Compound  Symmetry  System  Functional  Remark  Result
Zr2AuCu  P4/mmm  -  HISS  -  mean carrier speed at the Fermi energy 3.068 10⁵ m/s
Y2RuTe  R-3m  -  r2SCAN  doubtful  mean carrier speed at the Fermi energy 2.337 10⁵ m/s
ScZr₂Al intermetallic  P4/mmm, No. 123  -  HSE12  doubtful  mean carrier speed at the Fermi energy 3.180 10⁵ m/s
CuAg₂Pd intermetallic  I4/mmm, No. 139  -  LDA  doubtful  mean carrier speed at the Fermi energy 10.02 10⁵ m/s
La₂CaAl intermetallic  P4mm, No. 99  -  PBEsol  -  mean carrier speed at the Fermi energy 2.726 10⁵ m/s; arithmetic mean of the Voigt and Reuss shear moduli 17.33 GPa; Young's modulus (Voigt–Reuss–Hill average) 43.39 GPa; elastic stiffness constant C11 55.33 GPa; elastic stiffness constant C12 11.01 GPa; elastic stiffness constant C13 25.13 GPa
TaNb2Al  P4/mmm  -  HSE06  doubtful  mean carrier speed at the Fermi energy 4.212 10⁵ m/s
L12 AgCu₃  Pm-3m, No. 221  at the lattice parameters of PdCu₃  PBEsol  doubtful  mean carrier speed at the Fermi energy 8.905 10⁵ m/s
barium strontium fluoride BaSrF₂  R-3m, No. 166  +1.5% equibiaxial strain in (0001)  r2SCAN+SOC  doubtful  mean carrier speed at the Fermi energy 2.736 10⁵ m/s
AuPd intermetallic  I4₁/amd, No. 141  -  WC  -  mean carrier speed at the Fermi energy 3.026 10⁵ m/s
HfGaAl2  P4/mmm  -  SG4  doubtful  mean carrier speed at the Fermi energy 7.457 10⁵ m/s
HfTiMoNi  P4mm  -  r2SCAN+SOC  doubtful  mean carrier speed at the Fermi energy 3.282 10⁵ m/s
NiAs-type ScTe  -  uniaxial strain ∥ [1-100]: +2%, transverse dimensions constant  HSE06  doubtful  mean carrier speed at the Fermi energy 4.561 10⁵ m/s
Ag₂GeSn  P4/mmm, No. 123  -  PBEsol  doubtful  mean carrier speed at the Fermi energy 9.892 10⁵ m/s
copper silicide CuSi  Immm, No. 71  pressure: 7.5 GPa  PBEsol  doubtful  mean carrier speed at the Fermi energy 8.210 10⁵ m/s
MgYPdRh intermetallic  F-43m, No. 216  -  PBEsol  -  mean carrier speed at the Fermi energy 4.584 10⁵ m/s
calcium silicide CaSi₂  P6/mmm, No. 191  at the lattice parameters of BaSi₂  r2SCAN  doubtful  mean carrier speed at the Fermi energy 7.806 10⁵ m/s